First-principles data

Crystal & Symmetry & Case & Method & Remark & Result & observed \\
\hline
Rb$_{2}$AgNbS$_{4}$ & Fddd, #70 & (010) face, d$_{slab}$ = 10.1 Å & rev-vdW-DF2 & - & conduction band minimum below the vacuum level 3.60 eV & - \\
YScGe$_{2}$ & Pmc2$_{1}$, #26 & - & PET-OMAD-S (machine-learned potential) & without LO-TO splitting & highest phonon wavenumber at q = 0 (without LO–TO splitting) 230 cm-1 & - \\
GaS & R$\bar{3}$m, #166 & C substitutional on S (CS), 1/14 substitution & r²SCAN+D3(BJ) & doubtful & average distance from the impurity site to the 3 nearest atoms 1.945 angstrom & - \\
WPt$_{6}$Au & P4/mmm, #123 & Ga substitutional on Au (GaAu), 1/4 substitution & HSE06 & - & mean density of states in a window of roughly ±0.4 eV centred on E$_{F}$ 0.423 states/eV per atom & - \\
La$_{2}$Y$_{2}$Zr$_{3}$O$_{12}$ & R$\bar{3}$, #148 & Sc substitutional on La (ScLa), 1/4 substitution & PBEsol & - & ΔE$_{sub}$ 0.39 eV & - \\
Pt3Au & P4/mmm & In substituting for Au, 25% In & r2SCAN & doubtful & mean density of states in a window of roughly ±0.4 eV centred on E$_{F}$ 1.048 states/eV per atom & - \\
Ag$_{2}$TlAsS$_{4}$ & I222, #23 & (010) face, d$_{slab}$ = 13.6 Å & WC & doubtful: the cells may differ in a second way, such as a distortion that only some of them made, so their differences needn't come from the stated change & calculated band gap 1.04 eV & - \\
HfTi$_{3}$Se$_{8}$ & P$\bar{3}$m1, #164 & - & HSE06+D3(BJ) & doubtful: it includes the strain energy of another functional's geometry & E$_{mix}$ (ref. HfSe$_{2}$ and TiSe$_{2}$, both P$\bar{3}$m1) 13.54 meV/atom & - \\
Ca2W2N5 & C2/m & (001) surface, 17.1 Å film & r2SCAN & - & E$_{surf}$ 0.80 J/m2 & - \\
GaIn$_{4}$AsPSb$_{3}$ & Pm, #6 & - & PET-MAD-S 1.6 (machine-learned potential) & - & V/N 30.5 Å3/atom & - \\
CaIn$_{6}$Sn & P4/mmm, #123 & neutral vacant In site (VIn) (site 1 of 2), supercell size: 32 atoms & LDA & - & mean density of states in a window of roughly ±0.4 eV centred on E$_{F}$ 0.455 states/eV per atom & - \\
Mn$_{3}$Ni & P6$_{3}$/mmc, #194 & (0001) face, d$_{slab}$ = 5.9 Å & MEAM (force field) & - & E$_{surf}$ 1.43 J/m2 & - \\
CsAgSnCl$_{6}$ & P312, #149 & - & PBEsol & - & bulk modulus K 14 GPa & - \\
ZrTaC$_{2}$ & C2/m, #12 & neutral vacant Zr site (VZr), relative to the pure elements, supercell of 32 atoms & PET-OMat-S (machine-learned potential) & - & formation energy E$_{f}$ 5.96 eV & - \\
WVS2Se2 & Pm & neutral S interstitial, 24-atom cell & PBEsol+DMFT & - & largest long-lived d-shell local moment in the paramagnetic state 0.549 μB; largest instantaneous d-shell magnetic moment 1.849 μB & - \\
BaCaN$_{4}$ & C2, #5 & - & PBEsol & - & V/N 15.0 Å3/atom & - \\
CoPTe & P2$_{1}$/c, #14 & (010) face, d$_{slab}$ = 5.8 Å & HSE06 & - & ionization potential 5.25 eV & - \\
Ca$_{3}$YPt$_{4}$ & I4/mmm, #139 & neutral antisite Y on the Ca sublattice (YCa) (8-fold site), supercell size: 32 atoms & r²SCAN+SOC & doubtful & mean density of states in a window of roughly ±0.4 eV centred on E$_{F}$ 0.328 states/eV per atom & - \\
Pb$_{3}$O$_{4}$ & P4$_{2}$/mbc, #135 & Mn substitutional on Pb (MnPb) (3-fold site), 1/12 substitution & DD-r²SCANH & doubtful: the moment doesn't fit the electron count, so bands are partly filled on this k-mesh & calculated widest DOS gap near the Fermi level E$_{F}$ 1.969 eV; calculated occupied-unoccupied gap 0.000 eV; total magnetization of the cell 4 μB; maximum atom-resolved spin moment 3.696 μB & undoped Pb3O4 (red lead, P42/mbc): band gap 2.25 eV \\
Ge$_{2}$Sb$_{2}$SeTe$_{4}$ & Cm, #8 & - & PET-OMat-S (machine-learned potential) & - & V/N 31.3 Å3/atom & - \\
Ni2AuIn2 & P4/mbm & - & MACE-MPA-0 (machine-learned potential) & - & V/N 16.8 Å3/atom & - \\
TiNbGaC & P$\bar{6}$m2, #187 & neutral vacant Ga site (VGa) (next to 6 Ga and 6 Ti), relative to the pure elements, supercell of 32 atoms & PBEsol & - & formation energy E$_{f}$ 2.95 eV & - \\
Mg$_{2}$Pd$_{5}$Al & Pbam, #55 & - & PET-OMat-S (machine-learned potential) & - & minimum optical phonon frequency ω$_{min}$ at the Γ point (imaginary modes negative) 53.71 cm-1 & - \\
MoBiF6 & R-3 & - & r2SCAN & - & maximum atom-resolved spin moment 1.991 μB & - \\